DFT results

compound	symmetry	system	theory	strain energy per atom [meV per atom]	direction-averaged in-plane stress σ_ip (positive for tension) [GPa]
MgCu5S5Se	P3m1	-0.75% biaxial strain in the (0001) plane	MACE-MPA-0 (machine-learned potential)	0.776	-0.856